Computed values

the aqueous cleavage of the Ge-Ge bond of Ge(SiH3)2(OH)-GeH3 (a cluster model of SiGe) by water (3 further explicit waters, in pure water, an alternative to the lowest path found, direct path with no adduct) was studied in r²SCAN-D4/SMD//B3LYP-D4 (remark: this method missed its lab check; the vibrations don't confirm a saddle; ωB97M-V's barriers for Ge and SiGe are far above those from measured etch rates), where its Gibbs energy barrier at 25 °C (largest rise from the reactants or any minimum reached first) equals 138.9 kJ/mol.
Within ωB97M-V/SMD//B3LYP-D4, the aqueous oxidation of the Ge-Ge bond of GeH(OH)2-GeH3 (a cluster model of germanium) by HO2⁻ (3 further explicit waters, etchant at 1 mol/L, multistep oxidation) (remark: this method missed its lab check; probably too high, as this functional overestimates saddles with a long O-O bond; ωB97M-V's barriers for Ge and SiGe are far above those from measured etch rates) is found to have a Gibbs energy barrier at 25 °C (largest rise from the reactants or any minimum reached first) of 83.7 kJ/mol, a log10 of the Eyring rate per bond in s⁻¹ (25 °C, 1 mol/L of etchant) of -1.9 and a log10 of the second-order Eyring rate constant per bond in L mol⁻¹ s⁻¹ (25 °C, dilute limit) of -1.9.
Within PBE0-D3(BJ)/SMD//B3LYP-D4, the aqueous reaction of H2O2 with GeH(GeH3)(OH)-GeH3 (a model cluster for germanium) that oxidizes the Ge–Ge bond (3 further explicit waters, etchant at 1 mol/L, multistep oxidation) (remark: this method missed its lab check; ωB97M-V's barriers for Ge and SiGe are far above those from measured etch rates) is found to have a Gibbs energy barrier at 25 °C (largest rise from the reactants or any minimum reached first) of 140.6 kJ/mol and a log10 of the Eyring rate per bond in s⁻¹ (25 °C, 1 mol/L of etchant) of -11.8.
Within ωB97M-V/C-PCM//B3LYP-D4, Si–O bond cleavage in SiF3-OSi(OH)F2 (a cluster model of SiO2) by HF together with H3O⁺ in aqueous solution (3 further explicit waters, etchant at 1 mol/L, its parts already together, an alternative to the lowest path found, associative path) (remark: this method missed its lab check) is found to have a Gibbs energy barrier at 25 °C (largest rise from the reactants or any minimum reached first) of 57.7 kJ/mol.